Computed values

α-cristobalite SiO2 (101) with silanol number α_OH = 4.9 nm⁻² (single silanols), C atom (in C9H22N3, which has no bond to the surface; bonded to 3 H and N; one of 2 alike) of reacted N,N'-diisopropyl-N'',N''-dimethylguanidine (turned into C9H22N3 (with H from the slab, with no bond to the surface)), areal coverage of 0.61 per square nanometer / HSE06 ΔSCF on r2SCAN+rVV10 geometries (remark: not checked against measurements; other products may be lower) / core-level C 1s binding-energy shift (relative to C bonded to 3 H and N in gaseous Hguan, a mean over 2 such atoms): 0.58 eV
additional vanadium atom in the amorphous Cu50Ta50 matrix, largest-void insertion with ionic relaxation, mean of the per-site values / PBEsol on r2SCAN geometries (remark: not checked against measurements; a learned potential made the glass) / E_sol vs. bulk V: 0.85 eV / solution energy at the transition state of the lowest-barrier hop (bulk V reference): 1.92 eV
surface reaction CH3OH* → CH3* + OH* on Ru(10-15) precovered with 1.8 PhEt/nm², 1.69 nm² cell, PhEt: ethylbenzene / r2SCAN+rVV10//rev-vdW-DF2 (remark: the same calculation in rev-vdW-DF2 missed its lab check on clean surfaces' barriers; the clean surface was searched harder than the layer; only an estimate, as no saddle converged; the clean surface's cell may differ in width) / ΔE_a,app (covered − clean), with gas-phase reference states: 0.82 eV
β-Si3N4(0001) surface terminated with 6.0 OH and 6.0 NH per nm², band of the O-H stretch of hydrogen-bonded OH bonded to Si (the lower in wavenumber of 2 such; one mode per cell) at the reacting site after the step O-H* + Hf(NMe2)4 → O-Hf(NMe2)3* + HNMe2, supercell cross-section 1.5 nm² / r2SCAN+rVV10 (remark: such values missed their lab check in r2SCAN+rVV10; the product may have lower forms; rough for a hydrogen-bonded group) / anharmonic frequency (Morse estimate): 3234 cm⁻¹
Hf(HBr)N adsorbate on the Hf/N-terminated HfN(100) facet / RPBE//rev-vdW-DF2 (remark: the same calculation in rev-vdW-DF2 missed its lab check) / formation energy referenced to solid Hf and gas-phase HBr, NH3 and H2: 0.59 eV
monoclinic Ga2O3, Al incorporated on the Ga sublattice complexed with Zn incorporated on the Ga sublattice (Al_Ga–Zn_Ga), charge -1, on the Ga site with 6 O at 1.94 to 2.07 Å, atom: O with 1 Ga at 1.81 Å, 1 Al at 1.84 Å and 1 Zn at 2.03 Å, 1.8 Å from the defect / PBEsol ΔSCF on r2SCAN geometries (remark: such values missed their lab check) / oxygen 1s core-electron binding energy minus its value at the same site in the defect-free lattice: -0.84 eV / O 1s core-level binding energy shift relative to the average over O sites in the perfect crystal: -1.06 eV
wurtzite AlN [P6_3mc, No. 186], Li incorporated on the Al sublattice complexed with S incorporated on the N sublattice (Li_Al–S_N), charge +2, spin 3/2, about C3v symmetry, nucleus: N with 4 Al at 1.85 to 1.90 Å, 2.95 Å from the atom with the most spin, mean of 6 alike / r2SCAN on HSE06 geometries (remark: the ground state is unsure; in a test radical the isotropic part was over 25% off the all-electron value) / isotropic part of the nitrogen-14 hyperfine tensor: 0.44 MHz / nitrogen-14 anisotropic hyperfine parameter (A∥ − a)/2: 0.47 MHz
hydroxylated m-HfO2(-111) surface (OH coverage: 2.3 nm⁻² terminal, 2.3 nm⁻² bridging), band of the bend of CH bonded to two C and Hf (mixed with the C-C stretch of CH bonded to two C and Hf; the 4th highest in wavenumber of 6 such; 4 modes per cell) at the reacting site after the step O-H* + HfCp2Cl2 → O-Hf(C5H5)2Cl* + HCl, supercell cross-section 1.3 nm² / r2SCAN+rVV10 (remark: such values missed their lab check in r2SCAN+rVV10; the product may have lower forms) / minimum harmonic wavenumber among the band's modes: 1032 cm⁻¹ / harmonic frequency ω of the band's highest-frequency mode: 1045 cm⁻¹
gallium zinc oxide (amorphous, 1 Ga per 2 Zn), O atom (bonded to 1 Ga and 3 Zn at 1.87 to 2.15 Å) (the lower in coupling of 2 such), sample 5, generated by quenching, no defect introduced / HSE06 on r2SCAN geometries (remark: such values missed their lab check; a learned potential made the glass) / ¹⁷O NMR quadrupolar coupling parameter C_Q: -3.63 MHz
4H-SiC [P63mc], Sc on Si's site next to interstitial F, 4H polytype, charge +1, spin 1/2, on the quasi-cubic site of Si, about Cs symmetry, nucleus: C with 3 Si at 1.82 to 1.85 Å and 1 Sc at 2.06 Å, 3.69 Å from the atom with the most spin, mean of 2 alike / r2SCAN on HSE06 geometries (remark: in a test radical the isotropic part was over 25% off the all-electron value) / isotropic HFCC for ¹³C: 4.07 MHz / b(¹³C) (where A∥ = a + 2b): 3.86 MHz
SiH2Cl2 on CH3-covered, Si-terminated NbSi2(10-12) (CH3 coverage 7.8 nm⁻²), cell cross-section 1.53 nm^2 / r2SCAN+rVV10//rev-vdW-DF2 (remark: the same calculation in rev-vdW-DF2 missed its lab check on clean surfaces; the surface itself rearranges; it may split as it lands; may include a further rebuilding of the surface) / E_ad (negative = bound): -0.28 eV
CH2CHCCH* → CHCHCCH* + H* on Rh(100) / r2SCAN+rVV10//rev-vdW-DF2 (remark: the same calculation in rev-vdW-DF2 missed its lab check) / activation barrier relative to the adsorbed reactant: 0.34 eV / energy of the activated complex relative to the reactant in the gas phase: -4.29 eV
hexagonal La2O3 [P-3m1], Hf on La's site next to a vacancy of O, charge 0, spin 1/2, on the O site with 4 La at a mean 2.39 Å, about Cs symmetry, nucleus: La with 7 O at 2.37 to 2.88 Å, 3.75 Å from the atom with the most spin, mean of 2 alike / DD-PBE0 on HSE06 geometries (remark: this charge is never the stable one) / spin-up minus spin-down electron count in the atom's Voronoi cell: 0.038 electrons
SiO2/4H-SiC(1-100) interface, C atom (bonded to 4 Si at 1.86 to 1.95 Å; 3.1 Å from the defect's centre; 3.7 Å into the 4H-SiC from the interface) at a C vacancy (charge +2; 5.6 Å into the 4H-SiC from the interface) in a stack / HSE06 ΔSCF (remark: atoms' shifts narrowly missed their lab check; one small model of the interface) / C 1s BE shift (reference: mean peak position inside defect-free 4H-SiC): 1.01 eV
rhombohedral BaTiO3, N interstitial defect (N_i) / DD-RSH-CAM (remark: a lower state may be missing; an unsure finite-size correction; this method missed its lab check) / trap level E_t − E_v (5+/3+): 1.48 eV / trap depth E_c − E_t (5+/3+): 3.71 eV
an extra Ca atom in borosilicate glass with four B to 15 Si, charge +2, mean over cells / r2SCAN (remark: not checked against measurements; the glass is a bond-switching model) / migration barrier over 10 Å from the lowest-energy site: 1.20 eV